Computed values

r²SCAN run on GeSnS2Se2, sheet, +1.2% uniaxial strain along a shortest lattice vector finished: ionization energy = 6.35 eV
r²SCAN run on PtPdS4, nanosheet, both in-plane lattice constants changed by -1.5% finished: ionization energy = 6.60 eV
HSE run on Sn3PbS2Se2, nanosheet (remark: doubtful) finished: ionization energy = 4.41 eV
GGA-PBEsol run on TiSn3S8, nanosheet finished: ionization energy = 6.39 eV
WC run on AlOCl, nanosheet finished: ionization energy = 7.69 eV
GGA-PBE run on MnPS3, sheet (remark: not the ground state) finished: ionization energy = 5.32 eV
GGA-PBE run on NiClBr, nanosheet (remark: doubtful) finished: ionization energy = 5.71 eV
GGA-PBEsol run on ordered HfS1.5Se0.5, nanosheet finished: ionization energy = 5.93 eV
r²SCAN run on WMoTe4, sheet, -0.8% biaxial strain in its plane finished: ionization energy = 4.92 eV
r²SCAN run on HfO2, nanosheet finished: ionization energy = 8.26 eV
r²SCAN run on ZrNCl, nanosheet, both in-plane lattice constants changed by -1.2% finished: ionization energy = 6.65 eV
WC run on BiSb5Se9, nanosheet, uniaxially strained in-plane by +1.6%, normal to a shortest lattice vector (remark: doubtful: the k-points may have missed a band edge, or a crossing of bands) finished: ionization energy = 5.49 eV
PBE+SOC run on GaS, nanosheet, uniaxially strained in-plane by +1.5%, normal to a shortest lattice vector finished: ionization energy = 6.23 eV
AM05 run on Ga3Se2S, nanosheet finished: ionization energy = 5.84 eV
GGA-PBE run on GaSe, nanosheet finished: ionization energy = 5.82 eV
GGA-PBEsol run on W3S5Se, sheet (remark: doubtful) finished: ionization energy = 5.48 eV
GGA-PBEsol run on PdSeO3, nanosheet finished: ionization energy = 5.31 eV
HSE run on ordered ZrTe0.5SSe0.5, nanosheet, lattice fixed to that of Sn2TeS2Se (remark: doubtful: the step to a band edge, which was taken from another method's bands, may not hold here) finished: ionization energy = 5.37 eV
MS2 run on GeSb2S4, nanosheet (remark: doubtful) finished: ionization energy = 6.06 eV
GGA-PBEsol run on HgCl2, nanosheet finished: ionization energy = 7.51 eV
GGA-PBE run on GeSb2SeTe3, sheet (remark: doubtful) finished: ionization energy = 5.07 eV
HSE06@PBE run on ordered SiAs0.5P0.5, nanosheet (remark: doubtful) finished: ionization energy = 6.01 eV
GGA-PBEsol run on ordered W0.5Mo0.5S2, nanosheet, uniaxially strained by +1.5% along a shortest lattice vector finished: ionization energy = 5.89 eV
GGA-PBE run on ZrS2, nanosheet finished: ionization energy = 6.47 eV